{"formula": "TlCoAsO₄", "sg": "#4", "case": "temperature: 300", "xc": "r2SCAN+U", "remark": "without scattering by spins", "phonon thermal conductivity κ_ph in the direction where it is highest, from the Boltzmann equation with r2SCAN+U at 300 K [W/m·K]": 0.79, "orientation-averaged κ_ph at 300 K with all elements monoisotopic (Boltzmann transport, r2SCAN with a Hubbard U correction) [W/m·K]": 0.65, "BTE-calculated LTC along the a axis at 300 K using r2SCAN+U [W/m·K]": 0.53, "r2SCAN+U phonon thermal conductivity in the b direction at 300 K from the Boltzmann transport equation [W/m·K]": 0.79, "κ_ph ∥ c (300 K, BTE, r2SCAN with Hubbard U) [W/m·K]": 0.63}
{"formula": "InAlP₂", "sg": "#33", "xc": "HSEsol", "formation energy [eV atom⁻¹]": -0.51}
{"formula": "Sr₂AuO₃", "sg": "#71", "xc": "DFT (r2SCAN)", "bulk modulus B [GPa]": 97}
{"formula": "LiBe3NOF8", "sg": "R3", "case": "(01-12) surface", "xc": "r2SCAN+D3", "remark": "perhaps lowered by a distortion", "surface formation energy [J m⁻²]": 0.35}
{"formula": "Mg2InSbN4", "sg": "I-42m", "xc": "DFT (r2SCAN)", "net magnetization [μB/atom]": 0.00}
{"formula": "Ba₂HfTiO₆", "sg": "#123", "xc": "hybrid DFT (HSE06)", "theoretical smallest direct gap [eV]": 3.42}
{"formula": "InAl₃As₄", "sg": "#31", "xc": "r2SCAN+rVV10", "formation energy [eV atom⁻¹]": -0.54}
{"formula": "As₂Te₃", "sg": "#14", "case": "temperature: 300, bands: hse06, carriers: holes, doping: 19", "xc": "phonons at Γ and the response to a field (r2SCAN+rVV10)", "DC dielectric constant specified in the AMSET settings": 18.1, "effective polar-optical-phonon (POP) energy [meV]": 12}
{"formula": "Na₃As", "sg": "#225", "case": "temperature: 600, bands: hse06, doping: 21", "xc": "Boltzmann transport with scattering in proportion to the density of states (r2SCAN's bands fitted to HSE06's, without spin-orbit coupling)", "p-type Seebeck coefficient S (p = 10²¹ cm⁻³, T = 600 K, τ⁻¹ ∝ DOS) [μV/K]": 134}
{"formula": "FeCo4Ni3", "sg": "I4/mmm", "xc": "DFT (r2SCAN)", "D_calc [g/cc]": 8.98, "energy above the convex hull of competing phases [meV per atom]": 51, "cohesion energy [eV atom⁻¹]": 4.71, "density of states at the Fermi level [per eV per atom]": 0.72}
{"formula": "TiTaVO6", "sg": "P-421m", "xc": "hybrid DFT (HSE06)", "theoretical bandgap energy [eV]": 2.38}
{"formula": "BaNiF₆", "sg": "#166", "case": "element: F", "xc": "an NMR calculation (GIPAW in r2SCAN-L, calibrated on measured shifts)", "average ¹⁹F chemical shift [ppm]": -196}
{"formula": "LiY₂AlB₈", "sg": "#38", "xc": "DFT (r2SCAN)", "cell volume per atom [Å³ per atom]": 10.1}
{"formula": "NaBa₃Hf₂Nb₂O₁₂", "sg": "#115", "xc": "DFT (r2SCAN)", "cell volume per atom [Å³ per atom]": 13.8}
{"formula": "CaPt₆O₈", "sg": "#200", "case": "(100)-oriented surface", "xc": "DFT (r2SCAN)", "surface formation energy [J m⁻²]": 1.72}
{"formula": "YCoC₂", "sg": "#38", "case": "(111)-oriented surface, no spin", "xc": "DFT (r2SCAN)", "surface formation energy [J m⁻²]": 1.65}